Simulation summary

When Pb2HfTiO6 (I4mm) is calculated with r²SCAN with spin–orbit coupling, the spin-orbit-induced spin splitting in the valence band is 12 meV, the valence-band spin-splitting strength α$_v$ is 0.38 eV Å, the spin splitting Δ$_{CB}$ is 24 meV and the spin-splitting coefficient α for conduction electrons is 0.46 eV Å.

We ran r²SCAN with spin–orbit coupling on PbSc2Se4 (Pnma) and found that its spin-orbit-induced spin splitting in the valence band is 0.00 meV, its valence-band spin-splitting strength α$_v$ is 0.00 eV Å, its spin splitting Δ$_{CB}$ is 0.00 meV and its spin-splitting coefficient α for conduction electrons is 0.00 eV Å.

When BBaGaO$_4$ (Pccn) is calculated with r²SCAN with spin–orbit coupling, the spin-orbit-induced spin splitting in the valence band is 0.00 meV, the valence-band spin-splitting strength α$_v$ is 0.00 eV Å, the spin splitting Δ$_{CB}$ is 0.00 meV and the spin-splitting coefficient α for conduction electrons is 0.00 eV Å.

We ran r²SCAN with spin–orbit coupling on C$_{20}$H$_{28}$N$_2$O$_4$ (P$\bar{1}$) and found that its spin-orbit-induced spin splitting in the valence band is 0.00 meV, its valence-band spin-splitting strength α$_v$ is 0.00 eV Å, its spin splitting Δ$_{CB}$ is 0.00 meV and its spin-splitting coefficient α for conduction electrons is 0.00 eV Å.